According to r2SCAN, La on Al's site in zinc-blende AlP (space group F-43m) (neutral) has a shortest La–P distance around La (×4) of 2.76 angstrom and a La–P bond-stretching stiffness for each of the 4 P atoms closest to La of 6.9 eV/Å².